First-principles data

Crystal & Symmetry & Case & Functional & Remark & Substitution energy E$_{sub}$ [eV] \\
\hline
CoIrZr$_{2}$ & P4/mmm, tetragonal & Sc atom occupying a Zr lattice site (ScZr), 1 in 16 & PBEsol & not the ground state & -0.38 \\
ordered In$_{0.125}$Ga$_{0.875}$P$_{0.75}$Sb$_{0.25}$ & Pm, monoclinic & Te atom occupying a Sb lattice site (TeSb) (next to 3 Ga and 1 In), 1 in 4 & MACE-MPA-0+D3(BJ) (machine-learned potential) & - & -0.38 \\
Mn$_{2}$TiGe & Fm$\bar{3}$m, cubic & Mg atom occupying a Ti lattice site (MgTi), 1 in 8 & GAM & doubtful: it includes the strain energy of another functional's geometry & 0.86 \\
Sr3Zr2RuO9 & P4/mmm & Y substituting for Sr (site 1 of 2), 1 in 6 & r²SCAN+D3(BJ)-ATM & - & -0.13 \\
Rh$_{2}$Mn$_{3}$Se$_{8}$ & C2/m, monoclinic & Mo atom occupying a Mn lattice site (MoMn) (site 1 of 2), 1 in 6 & r²SCAN & not the ground state & 1.79 \\
Cd$_{2}$RuC$_{6}$N$_{6}$ & P$\bar{3}$1m, trigonal & As atom occupying a N lattice site (AsN), 1 in 18 & r²SCAN+D3(BJ)-ATM & - & 3.35 \\
ordered Cs$_{0.75}$Na$_{0.25}$Pb & P2$_{1}$/m, monoclinic & Sn atom occupying a Pb lattice site (SnPb) (5-fold site), 1 in 16 & MACE-MPA-0 (machine-learned potential) & - & -0.11 \\
Cs5KBi2 & P-6m2 & Rb substituting for K, 1 in 4 & PBEsol+D3(BJ) & doubtful: it includes the strain energy of another functional's geometry & 0.00 \\
PtCa$_{2}$O$_{4}$ & Pbam, orthorhombic & F atom occupying an O lattice site (FO) (next to 2 Pt), 1 in 16 & GAM & doubtful: it includes the strain energy of another functional's geometry & -1.36 \\
GaInS$_{3}$ & P6$_{1}$, hexagonal & Si atom occupying a Ga lattice site (SiGa), 1 in 6 & PBEsol & - & 1.00 \\
BaScSi & P4/nmm & Pb substituting for Si, 1 in 8 & LDA & doubtful: it includes the strain energy of another functional's geometry & 0.27 \\
In2Au2Sn & P-3m1 & Cu substituting for Au, 1 in 12 & r²SCAN & - & 0.70 \\
In2Ga5P2As5 & P1 & Al substituting for In (next to 4 As), 1 in 4 & r²SCAN & - & -0.57 \\
Zr$_{2}$Si & I4/mcm, tetragonal & Sn atom occupying a Si lattice site (SnSi), 1 in 8 & r²SCAN+SOC & - & 1.22 \\
Ba8RhAu4 & R-3m & Pt substituting for Au (site 1 of 2), 1 in 8 & PET-MAD-S 1.6 (machine-learned potential) & - & -0.05 \\
As$_{2}$Se$_{5}$ & Fdd2, orthorhombic & P atom occupying a Se lattice site (PSe) (next to 1 As and 1 Se), 1 in 20 & LDA & doubtful: it includes the strain energy of another functional's geometry & 0.93 \\
1T-TiTe$_{2}$ & - & Ta atom occupying a Ti lattice site (TaTi), 1 in 9 & HSE06+D3(BJ) & - & 1.32 \\
rock salt GaN & Fm$\bar{3}$m, cubic & W atom occupying a Ga lattice site (WGa), 1 in 16 & PET-OMat-S (machine-learned potential) & - & 1.80 \\
body-centered cubic Mo & - & substitutional Cd dopant (CdMo), 1 in 32 & PBEsol & doubtful & 1.46 \\
AuNa$_{3}$O$_{2}$ & P4$_{2}$/mnm, tetragonal & Mn atom occupying an Au lattice site (MnAu), 1 in 8 & HSE06 & - & -1.07 \\
Au2ZnGa2 & P63/mmc & Cd substituting for Au, 1 in 12 & optB88-vdW & doubtful: it includes the strain energy of another functional's geometry & 0.80 \\
Sn$_{3}$NbS$_{8}$ & - & Ta atom occupying a Nb lattice site (TaNb) in a sheet, 1 in 4 & optPBE-vdW & doubtful: it includes the strain energy of another functional's geometry & -0.18 \\
CuLaOTe & P4/nmm, tetragonal & Cl atom occupying a Te lattice site (ClTe), 1 in 8 & r²SCAN & - & -0.40 \\
Ba2Nb5O9 & P4/mmm & Sb substituting for Nb (5-fold site), 1 in 10 & PBEsol & - & 4.88 \\
MoTa$_{3}$S$_{6}$Se$_{2}$ & Imm2, orthorhombic & Bi atom occupying a Ta lattice site (BiTa) (next to 4 S and 2 Se), 1 in 6 & PET-OMat-S (machine-learned potential) & doubtful: it includes the strain energy of another functional's geometry & 5.14 \\
ordered W$_{0.25}$Mo$_{0.75}$STe & P$\bar{6}$m2, hexagonal & Se atom occupying a S lattice site (SeS) (next to 3 Mo), 1 in 16 & r²SCAN+rVV10 & - & 0.31 \\
Zr3AlC2 MAX phase & P63/mmc & Bi substituting for Zr (6-fold site), 1 in 18 & PET-OMAD-S (machine-learned potential) & - & 7.03 \\
ordered In$_{0.5}$Al$_{0.5}$S & Ima2, orthorhombic & Zn atom occupying an Al lattice site (ZnAl), 1 in 8 & PBEsol & - & 1.46 \\
ordered Ga$_{0.75}$Al$_{0.25}$P$_{0.5}$Sb$_{0.5}$ & R3m, rhombohedral & Zn atom occupying a Ga lattice site (ZnGa) (site 1 of 3), 1 in 12 & SOGGA & doubtful: it includes the strain energy of another functional's geometry & 0.05 \\
Ga2AlPSb2 & P1 & As substituting for P (next to 3 Al and 1 Ga), 1 in 6 & PBEsol & - & 0.07 \\
In$_{2}$AgMnSe$_{4}$ & I$\bar{4}$2m, tetragonal & P atom occupying a Se lattice site (PSe), 1 in 16 & r²SCAN & - & 0.17 \\
Cu2HgSiS3Te & Cm & Ga substituting for Si, 1 in 4 & HSE06 & doubtful: a missing or small moment may come from starting with too little spin, or none & 0.39 \\